* TiVCrC (P4/nmm, tetragonal): DFT (r2SCAN) formation enthalpy -0.42 eV per atom
* V2GaN (P6_3/mmc, hexagonal): DFT (r2SCAN) cell volume per atom 11.7 Å³ per atom
* NaNbO3 (I-42d): DFT (r2SCAN) ρ_calc 3.84 g/cm^3, energy relative to the most stable decomposition products 114 meV atom⁻¹, atomization energy per atom 5.83 eV per atom; vs lab value: NaNbO3 (Pbcm): density = 4.57 g/cm³ (theoretical (X-ray) density)
* AuTaSbS5 (P-1, triclinic): r2SCAN+rVV10 cell volume per atom 24.2 Å³ per atom
* Ba2GeO3 (R-3m, rhombohedral): DFT (r2SCAN) ρ_calc 3.01 g/cm^3, energy relative to the most stable decomposition products 244 meV atom⁻¹, atomization energy per atom 5.03 eV per atom
* Y2BiNiO6 (P1, triclinic): r2SCAN+U+rVV10 (remark: the magnetic order is undecided) magnetic moment per atom 0.07 μB/atom
* Pa2HfO7 (R-3m, rhombohedral): DFT (r2SCAN) ρ_calc 9.82 g/cm^3, energy relative to the most stable decomposition products 61 meV atom⁻¹, atomization energy per atom 7.66 eV per atom
* MnPdGa (P63/mmc), (10-13) surface: DFT (r2SCAN) WF 4.23 eV